DFT results

Calculations on C18H16N2PtS2 (Cc) with r2SCAN+rVV10 yield an energy above hull of 174 meV/atom, a cohesive energy of 5.10 eV/atom, a density of 2.19 g/cm³ and a formation energy with spin-orbit coupling of -0.023 eV/atom.